Simulation summary

ZnCd3Se4 in P-43m; MS2 (remark: doubtful: it includes the strain energy of another functional's geometry); energy relative to the composition-weighted average of ZnSe and CdSe in their F-43m forms: 8.958 meV/atom